Be2HgZn2Se5 in R3m, ε_[11-20] = +1.5%, uniaxial by EV93 -> me* 0.18 mₑ
Ti5Co6Ni in Immm, shear strain of +2.25% between the [010] and [100] directions by DFT-r2SCAN -> average nearest-neighbor distance ⟨dNN⟩ 2.449 Å, shortest center-to-vertex distance in the Co coordination polyhedron 2.407 Å, longest center-to-vertex distance in the Co coordination polyhedron 2.913 Å
Sr2In3GaO8 in R-3m by DFT-r2SCAN -> volume 14 Å3/atom
CaLu2TiP4 in P2/m by vdW-DF-cx (remark: doubtful: it includes the strain energy of another functional's geometry) -> formation energy from the elements -1.3 eV/atom
TiCuPtAl in F-43m by SevenNet-0 (machine-learned potential) (remark: doubtful: it relaxed to a cell whose proportions differ from the given one's by over 8%) -> isotropic shear modulus μ (Hill approximation) 19.89 GPa, Hill-averaged Young's modulus 57.43 GPa, C11 218.1 GPa, C12 131.1 GPa, C13 158.2 GPa, C33 203.1 GPa
Pb5S2SeTe2 in I4mm, under 2 GPa pressure by DFT-HSE06 -> computed min. direct gap 0.675 eV
AgH2PO4 in Fdd2, in the KH2PO4 lattice by HSE06+BSE -> EB of the lowest-lying direct exciton 2.289 eV
MnPt3Ni4 in P4/mmm by DFT (LDA) (remark: not the ground state; doubtful: the cell isn't fully relaxed; without LO-TO splitting) -> highest-frequency Γ mode without LO–TO splitting 279 cm⁻¹